Simulation summary

Within r2SCAN+rVV10 with HSE06 band edges, Fm-3m LiBr(100) on Fm-3m Li2O(111) is found to have a valence band offset ΔE_v (positive if lower in the substrate) of -1.70 eV and a conduction band offset ΔE_c (positive if lower in the substrate) of -2.23 eV.
MgWO4(110) [P2/c] on HfO2(100) [P42/nmc] was studied in r2SCAN+rVV10 with HSE06 band edges, where its valence band offset ΔE_v (positive if lower in the substrate) equals -0.584 eV and its conduction band offset ΔE_c (positive if lower in the substrate) equals -2.07 eV.